First-principles data

Task: estimate the r2SCAN ΔSCF on r2SCAN+rVV10 geometries result for a surface Zr atom (bonded to 6 O, and to Cl of the adsorbate; 1.6 Å below the adsorbate-free surface's top heavy atom; one of 2 alike) beside intact adsorbed Cl2 on hydroxylated m-ZrO2(-111) at a bridging OH coverage of 4.5 nm⁻² (coverage 0.75 per nm²) (remark: its lab check passed, but had no case like this; at best metastable, as a reacted form is lower; a bond of the surface opens; less sure for a transition metal in a compound).
Answer: binding energy offset of the zirconium 3d5/2 photoemission peak from the substrate's own peak -0.23 eV, Zr 3d5/2 XPS shift due to initial-state effects, measured from the substrate's own peak -0.31 eV and ΔBE_final(Zr 3d5/2) vs. substrate peak 0.08 eV